We ran DFT (PBEsol) on WRu3 [I4/mmm, tetragonal] (remark: without LO-TO splitting) and found that its maximum zone-center phonon frequency (no LO-TO splitting) is 206 cm^-1. When W6PdIr [Pm-3, cubic] is calculated with DFT (PBEsol), the aggregate compressional wave velocity V_P is 4.871 km s⁻¹, the S-wave velocity of the polycrystalline material is 2.282 km s⁻¹ and the Debye characteristic temperature from elastic data is 307.5 K.